Computed values

## solid Fe(C5H4Cl)2 (C5H4Cl has SMILES Clc1cc[cH-]c1), crystal of discrete molecules packed in C2/c, 2 f.u. in the primitive cell
r2SCAN-D4//rev-vdW-DF2 results
remark: the same calculation in rev-vdW-DF2 missed its lab check on differences between like compounds; melting and decomposition are ignored; this method overstates metal-organics' vapor pressures, on average over tenfold
vapour pressure at 25 °C expressed as log₁₀(p/Pa): 1.1
vapour pressure at 50 °C expressed as log₁₀(p/Pa): 2.3
vapour pressure at 100 °C expressed as log₁₀(p/Pa): 4.1
vapour pressure at 150 °C expressed as log₁₀(p/Pa): 5.4
subl. temp. (VP = 1 mmHg): 320 K

## solid In2(C4H7O3)2(Me)4 (C4H7O3 has SMILES COC(=O)C(C)[O-]), molecular crystal, space group P1, 1 formula unit per primitive cell
r2SCAN-D4//rev-vdW-DF2 results
remark: the same calculation in rev-vdW-DF2 missed its lab check on differences between like compounds; melting and decomposition are ignored; this method overstates metal-organics' vapor pressures, on average over tenfold; a very soft mode may overstate the entropy and pressure
vapour pressure at 25 °C expressed as log₁₀(p/Pa): 0.7
vapour pressure at 75 °C expressed as log₁₀(p/Pa): 3.5
vapour pressure at 125 °C expressed as log₁₀(p/Pa): 5.5
subl. temp. (VP = 1 mmHg): 321 K

## solid Cu(C7H11N2)(C6H12) (C7H11N2 has SMILES CC([NH-])=CC1=NCCC1, C6H12 has SMILES C=CC(C)(C)C), molecular P212121 phase with a 4-formula-unit primitive cell
rev-vdW-DF2 results
remark: this method missed its lab check on differences between like compounds; melting and decomposition are ignored; this method overstates metal-organics' vapor pressures, on average over tenfold; this functional's sublimation energies depend on the pseudopotentials
vapour pressure at 25 °C expressed as log₁₀(p/Pa): -2.2
vapour pressure at 75 °C expressed as log₁₀(p/Pa): 0.5
vapour pressure at 125 °C expressed as log₁₀(p/Pa): 2.5
vapour pressure at 175 °C expressed as log₁₀(p/Pa): 4.1
subl. temp. (VP = 1 mmHg): 387 K